First-principles data

AgZr2(PO4)3 [R-3c] by r2SCAN+rVV10 -> bulk elastic modulus 120 GPa
Al4 Sc1 V2 [#139] by r2SCAN -> lowest antisite pair formation energy 1.77 eV
H64 Hf1 Sn15(-111) slab [#1] by r2SCAN+rVV10 -> surface formation energy 0.08 J/m2
Nb4 Ni5 Sn5 [#82] by r2SCAN -> volume 18.6 Å3/atom
CrZr2O6 [P-1] by r2SCAN+U -> G 109 GPa, elastic modulus 281 GPa
Hf1 Mg1 N2 [#141] by HSE06 -> HSE06 minimum same-k energy spacing from the lowest conduction band to the next near the conduction band minimum (up to 5 eV) 2.26 eV
Ga1 Ho2 Te1 [#63], neutral Ga-site vacancy by r2SCAN+rVV10 (remark: 4f moments left out) -> net moment change per monovacancy (ΔM_vac) 0.00 Bohr magnetons
W5Mo3 [P4/mmm], (118) surface by r2SCAN -> WF 4.19 eV